Calculated properties

formula	space group	method	remark	result
LiFeAlH$_{6}$	#149	r²SCAN	-	volume 8.5 Å³/atom
Ag$_{3}$ZnO$_{2}$	#7	r²SCAN	-	net magnetic moment 0.00 μB/atom
Fe9Sn	Cmmm	r²SCAN	-	net magnetic moment 2.36 μB/atom
LiNbFe$_{2}$P$_{2}$	#129	r²SCAN	-	shear modulus 68 GPa; Young's modulus 171 GPa
Zn$_{2}$O	#186	r²SCAN	-	density 5.55 g/cm³; energy above competing phases 232 meV/atom; cohesive energy 2.79 eV/atom; states at Fermi level 0.03 per eV per atom
SrPtAs2O5	Pnma	r2SCAN+rVV10	-	formation energy -1.78 eV/atom
NiRuCl6	R-3	r2SCAN+U+rVV10	the magnetic order is undecided	largest atomic moment 1.64 μB; magnetisation 0.00 T
LiSm$_{2}$YTe$_{5}$	#13	r²SCAN	-	density 5.68 g/cm³; energy above competing phases 2 meV/atom
GaSiBO$_{5}$	#14	r²SCAN	-	net magnetic moment 0.00 μB/atom
(131)-oriented BaSr$_{5}$O$_{6}$ surface	#12	r²SCAN	-	surface energy 0.56 J/m2
Cu2HgBeO5	P21/c	r2SCAN+rVV10	-	calculated least direct gap 0.82 eV
Au$_{3}$AlO$_{4}$	#65	AFQMC on cohesion (with the RPA's size correction)	-	cohesive energy by AFQMC 4.10 eV per atom; share of the cohesive energy that comes from correlation 56 %